First-principles data

polar orthorhombic (Pca21) Hf0.5Zr0.5O2 with Ga on 12.5% of the cation sites and Ta on 12.5% of the cation sites, stress-free, one quasi-random Hf12Zr12Ga4Ta4O64 cell, uniform polarization reversal with the polar and spacer layers swapping roles; LDA (remark: not checked against measurements); E$_{reversed}$ − E$_{initial}$ (dopants fixed in place) 12.3 meV per formula unit; ½ΔP on switching, c-axis component 48.3 μC cm⁻²
HfO$_2$ in the polar orthorhombic Pca2_1 structure with Sc replacing 6.25% of the cations and O vacancies on 1.56% (compensating) and 1.56% (uncompensated) of the O sites, zero stress, single Hf$_{30}$Sc$_2$O$_{62}$ SQS, homogeneous polarization switching via the tetragonal phase; GGA-PBEsol (remark: not checked against measurements); E$_{reversed}$ − E$_{initial}$ (dopants fixed in place) 13.7 meV per formula unit; ½ΔP on switching, c-axis component 50.9 μC cm⁻²
Y/Ta co-substituted Pca2₁ Hf$_{0.5}$Zr$_{0.5}$O$_2$ (Y on 6.25% of cation sites, Ta on 6.25% of cation sites), zero external stress, one special quasi-random Hf$_{14}$Zr$_{14}$Y$_2$Ta$_2$O$_{64}$ cell, domain-wall-free switching with interchange of the spacer and polar layers; LDA (remark: not checked against measurements); E$_{reversed}$ − E$_{initial}$ (dopants fixed in place) -2.2 meV per formula unit; ½ΔP on switching, c-axis component 56.1 μC cm⁻²
antimony-doped HfO$_2$ in the polar Pca2_1 phase, Sb on 18.8% of cation sites with compensating V_O on 4.69% of O sites, zero external stress, one special quasi-random Hf$_{26}$Sb$_6$O$_{61}$ cell, domain-wall-free switching with interchange of the spacer and polar layers; r²SCAN (remark: not checked against measurements); E$_{reversed}$ − E$_{initial}$ (dopants fixed in place) 45.4 meV per formula unit; ½ΔP on switching, c-axis component 32.2 μC cm⁻²
polar orthorhombic (Pca21) HfO2 with La on 3.12% of the cation sites and Ta on 3.12% of the cation sites, stress-free, one quasi-random Hf30LaTaO64 cell, uniform polarization reversal with the polar and spacer layers swapping roles; r²SCAN (remark: not checked against measurements); E$_{reversed}$ − E$_{initial}$ (dopants fixed in place) 0.5 meV per formula unit; ½ΔP on switching, c-axis component 51.0 μC cm⁻²
polar orthorhombic (Pca21) HfO2 with Lu on 12.5% of the cation sites and Ta on 12.5% of the cation sites, stress-free, one quasi-random Hf24Lu4Ta4O64 cell, uniform polarization reversal with the polar and spacer layers swapping roles; GGA-PBEsol (remark: not checked against measurements); E$_{reversed}$ − E$_{initial}$ (dopants fixed in place) -4.3 meV per formula unit; ½ΔP on switching, c-axis component 54.0 μC cm⁻²
magnesium-doped HfO$_2$ in the polar Pca2_1 phase, Mg on 3.12% of cation sites with compensating V_O on 1.56% of O sites, (001) epitaxial film, biaxial strain of +3%, alloy modelled by one Hf$_{31}$MgO$_{63}$ SQS, spatially uniform switching via a tetragonal structure; GGA-PBEsol (remark: not checked against measurements; the tetragonal structure is no minimum here, so the path may pass by others); E$_{reversed}$ − E$_{initial}$ (dopants fixed in place) 7.9 meV per formula unit; ½ΔP on switching, c-axis component 38.6 μC cm⁻²
magnesium-doped Hf$_{0.5}$Zr$_{0.5}$O$_2$ in the polar Pca2_1 phase, Mg on 3.12% of cation sites with compensating V_O on 1.56% of O sites, film orientation (111), biaxial strain +1%, one Zr$_{16}$Hf$_{15}$MgO$_{63}$ SQS, switching path: uniform, polar ↔ spacer layer swap; r2SCAN+rVV10 (remark: not checked against measurements); E$_{reversed}$ − E$_{initial}$ (dopants fixed in place) 14.9 meV per formula unit; ½ΔP on switching, c-axis component 48.2 μC cm⁻²; spontaneous polarization in the film thickness direction 27.8 μC cm⁻²
Sc/Ta co-substituted Pca2₁ ZrO$_2$ (Sc on 12.5% of cation sites, Ta on 12.5% of cation sites), zero external stress, one special quasi-random Zr$_{24}$Sc$_4$Ta$_4$O$_{64}$ cell, domain-wall-free switching with interchange of the spacer and polar layers; LDA (remark: not checked against measurements); E$_{reversed}$ − E$_{initial}$ (dopants fixed in place) 1.9 meV per formula unit; ½ΔP on switching, c-axis component 57.4 μC cm⁻²
manganese-doped HfO$_2$ in the polar Pca2_1 phase, Mn on 3.12% of cation sites with compensating V_O on 1.56% of O sites, zero external stress, one special quasi-random Hf$_{31}$MnO$_{63}$ cell, domain-wall-free switching with interchange of the spacer and polar layers; r2SCAN+rVV10 (remark: not checked against measurements); E$_{reversed}$ − E$_{initial}$ (dopants fixed in place) 16.2 meV per formula unit; ½ΔP on switching, c-axis component 51.4 μC cm⁻²
polar o-HfO$_2$ with 6.25% of the cations replaced by Ce, film orientation (111), biaxial strain 0%, one Hf$_{30}$Ce$_2$O$_{64}$ SQS, switching path: uniform, polar ↔ spacer layer swap; r2SCAN+rVV10 (remark: not checked against measurements); E$_{reversed}$ − E$_{initial}$ (dopants fixed in place) 0.0 meV per formula unit; ½ΔP on switching, c-axis component 51.5 μC cm⁻²; spontaneous polarization in the film thickness direction 30.0 μC cm⁻²
polar orthorhombic (Pca21) ZrO2 with Ti on 6.25% of the cation sites, (001) film at +2% biaxial strain, one quasi-random Zr30Ti2O64 cell, uniform polarization reversal with the polar and spacer layers swapping roles; GGA-PBEsol (remark: not checked against measurements); E$_{reversed}$ − E$_{initial}$ (dopants fixed in place) 0.0 meV per formula unit; ½ΔP on switching, c-axis component 42.8 μC cm⁻²
polar o-ZrO$_2$ with 3.12% of the cations replaced by C, zero stress, single Zr$_{31}$CO$_{64}$ SQS, homogeneous polarization switching via Pbcm, O ions crossing the cation planes; LDA (remark: not checked against measurements); E$_{reversed}$ − E$_{initial}$ (dopants fixed in place) 0.0 meV per formula unit; ½ΔP on switching, c-axis component 69.0 μC cm⁻²
Y/Ta co-substituted Pca2₁ Hf$_{0.5}$Zr$_{0.5}$O$_2$ (Y on 3.12% of cation sites, Ta on 3.12% of cation sites), zero external stress, one special quasi-random Hf$_{15}$Zr$_{15}$YTaO$_{64}$ cell, domain-wall-free switching with interchange of the spacer and polar layers; r2SCAN+rVV10 (remark: not checked against measurements); E$_{reversed}$ − E$_{initial}$ (dopants fixed in place) -0.1 meV per formula unit; ½ΔP on switching, c-axis component 53.3 μC cm⁻²
polar orthorhombic (Pca21) ZrO2 with La on 6.25% of the cation sites, Si on 3.12% of the cation sites and compensating vacancies on 1.56% of the O sites, stress-free, one quasi-random Zr29La2SiO63 cell, uniform polarization reversal through the tetragonal structure; LDA (remark: not checked against measurements); E$_{reversed}$ − E$_{initial}$ (dopants fixed in place) 23.5 meV per formula unit; ½ΔP on switching, c-axis component 41.2 μC cm⁻²
polar o-ZrO$_2$ with 6.25% of the cations replaced by Sn, zero external stress, one special quasi-random Zr$_{30}$Sn$_2$O$_{64}$ cell, domain-wall-free switching with interchange of the spacer and polar layers; r2SCAN+rVV10 (remark: not checked against measurements); E$_{reversed}$ − E$_{initial}$ (dopants fixed in place) 0.0 meV per formula unit; ½ΔP on switching, c-axis component 51.6 μC cm⁻²
La/Ta co-substituted Pca2₁ Hf$_{0.5}$Zr$_{0.5}$O$_2$ (La on 6.25% of cation sites, Ta on 6.25% of cation sites), zero external stress, one special quasi-random Hf$_{14}$Zr$_{14}$La$_2$Ta$_2$O$_{64}$ cell, domain-wall-free switching with interchange of the spacer and polar layers; GGA-PBEsol (remark: not checked against measurements); E$_{reversed}$ − E$_{initial}$ (dopants fixed in place) -3.9 meV per formula unit; ½ΔP on switching, c-axis component 52.4 μC cm⁻²
polar o-Hf$_{0.5}$Zr$_{0.5}$O$_2$ with 6.25% of the cations replaced by Ti, zero external stress, one special quasi-random Hf$_{15}$Zr$_{15}$Ti$_2$O$_{64}$ cell, domain-wall-free switching with interchange of the spacer and polar layers; r2SCAN+rVV10 (remark: not checked against measurements); E$_{reversed}$ − E$_{initial}$ (dopants fixed in place) 0.0 meV per formula unit; ½ΔP on switching, c-axis component 53.5 μC cm⁻²
polar orthorhombic (space group No. 29) Hf$_{0.5}$Zr$_{0.5}$O$_2$ co-substituted with Al (6.25% of cation sites) and Sc (6.25% of cation sites) plus compensating O-site vacancies (3.12% of O sites), zero stress, single Hf$_{14}$Zr$_{14}$Al$_2$Sc$_2$O$_{62}$ SQS, homogeneous polarization switching via the tetragonal phase; r2SCAN+rVV10 (remark: not checked against measurements; a more distorted form of the stress-free polar phase is lower); E$_{reversed}$ − E$_{initial}$ (dopants fixed in place) 44.7 meV per formula unit; ½ΔP on switching, c-axis component 43.4 μC cm⁻²
zinc-doped Hf$_{0.5}$Zr$_{0.5}$O$_2$ in the polar Pca2_1 phase, Zn on 3.12% of cation sites with compensating V_O on 1.56% of O sites, zero external stress, one special quasi-random Zr$_{16}$Hf$_{15}$ZnO$_{63}$ cell, domain-wall-free switching with interchange of the spacer and polar layers; LDA (remark: not checked against measurements); E$_{reversed}$ − E$_{initial}$ (dopants fixed in place) 19.7 meV per formula unit; ½ΔP on switching, c-axis component 53.0 μC cm⁻²
iron-doped HfO$_2$ in the polar Pca2_1 phase, Fe on 6.25% of cation sites with compensating V_O on 1.56% of O sites, zero external stress, one special quasi-random Hf$_{30}$Fe$_2$O$_{63}$ cell, domain-wall-free switching with interchange of the spacer and polar layers; LDA (remark: not checked against measurements); E$_{reversed}$ − E$_{initial}$ (dopants fixed in place) 13.4 meV per formula unit; ½ΔP on switching, c-axis component 52.8 μC cm⁻²
polar orthorhombic ZrO$_2$ containing Ge on 6.25% of cation sites and uncompensated V_O on 1.56% of O sites, zero stress, single Zr$_{30}$Ge$_2$O$_{63}$ SQS, homogeneous polarization switching via the tetragonal phase; LDA (remark: not checked against measurements); E$_{reversed}$ − E$_{initial}$ (dopants fixed in place) 22.1 meV per formula unit; ½ΔP on switching, c-axis component 45.7 μC cm⁻²
Sc,F-codoped polar orthorhombic HfO$_2$ (Pca2₁) with Sc on 12.5% of cation sites and F on 6.25% of anion sites, zero external stress, one special quasi-random Hf$_{28}$Sc$_4$O$_{60}$F$_4$ cell, domain-wall-free switching with interchange of the spacer and polar layers; r²SCAN (remark: not checked against measurements); E$_{reversed}$ − E$_{initial}$ (dopants fixed in place) 56.2 meV per formula unit; ½ΔP on switching, c-axis component 48.4 μC cm⁻²
polar orthorhombic (space group No. 29) HfO$_2$ co-substituted with Y (6.25% of cation sites) and Ce (3.12% of cation sites) plus compensating O-site vacancies (1.56% of O sites), zero external stress, one special quasi-random Hf$_{29}$Y$_2$CeO$_{63}$ cell, domain-wall-free switching with interchange of the spacer and polar layers; GGA-PBEsol (remark: not checked against measurements); E$_{reversed}$ − E$_{initial}$ (dopants fixed in place) 20.6 meV per formula unit; ½ΔP on switching, c-axis component 46.9 μC cm⁻²